Simulation summary

rev-vdW-DF2 predicts that TaMoReS6 [Cm] has a formation energy of -1.01 eV per atom.
DFT-PBEsol predicts that GaInCa3 [Cmcm, No. 63] has a formation energy of -0.39 eV per atom.